DFT results

Within DFT (r2SCAN), AgBa2InO4 (space group P4/mmm, No. 123) is found to have a volume of 18.6 Å³/atom.
Within DFT (r2SCAN), La2O2Pb (space group I4/mmm, No. 139) is found to have a density of 7.06 g/cm³, an energy above competing phases of -48 meV/atom, a cohesive energy of 6.03 eV/atom and a states at Fermi level of 0.29 per eV per atom.
Within DFT (r2SCAN), 2H-CuFeO2 (space group P63/mmc) is found to have a density of 5.55 g/cm³, an energy above competing phases of 32 meV/atom and a cohesive energy of 4.78 eV/atom. In experiments on CuFeO2 (delafossite, R-3m), the density is 5.52 g/cm³ (calculated from cell of artificial material, X-ray density).
H6LaNaRu (space group F-43m, No. 216) was studied in hybrid DFT (HSE06), where its calculated least direct gap equals 3.85 eV.
Within PBEsol+DMFT at 600 K with U = 5 eV, cubic perovskite FeO3Sr (u: 5.0, double counting: following, bands: pbesol, kelvin: 600) is found to have a magnetic ions' share of the states at the poorer edge of the gap by DMFT, taken as 0 if there is no gap or a wide band sets it of 0.00 %.
ThMn2Ge2 (space group I4/mmm) was studied in DFT (r2SCAN), where its largest atomic moment equals 3.60 μB, its magnetisation equals 0.00 T, its size of the spin polarisation at Fermi level equals 0.00 % and its lead of parallel spins over the best other order equals -135 meV per magnetic atom. When ThMn2Ge2 (phase not stated) is measured, the ordered moment is 1.8 μB (for Mn, 80 K, approximate, common to the compound series, neutron diffraction).
Within PET-OMATPES, in a cluster expansion on structures that the potential relaxed and DFT didn't, Sb3Sn3Ti10 (space group P-62m, No. 189) (pair: Sb Sn) (remark: not scaled to DFT) is found to have a share of antisites at 1000 K by a learned potential's cluster expansion, scaled to DFT of 50 % and an ordering energy by a learned potential's cluster expansion, scaled to DFT of 0.0 meV per atom.
Within DFT (r2SCAN), Th2C2Sb (space group C2/m) is found to have a calculated band gap of 0.00 eV.
The (101) surface of MgZr3Zn4 (space group I4/mmm) was studied in DFT (r2SCAN), where its surface energy equals 1.69 J/m2.
A (12-32) slab of Ca3O6Te (space group R-3, No. 148) was studied in DFT (r2SCAN), where its surface energy equals 1.27 J/m2.
A (130) slab of AlCNSi (space group Pmn21, No. 31) was studied in DFT (r2SCAN), where its surface energy equals 2.55 J/m2.
Within HSE06+D3, As4Se4 (space group P21/c, No. 14) is found to have a calculated band gap of 1.50 eV. In experiments on As4Se4 (amorphous), the optical gap is 1.55 eV (298 K, photon energy where absorption coefficient is about 8 cm-1, optical transmission).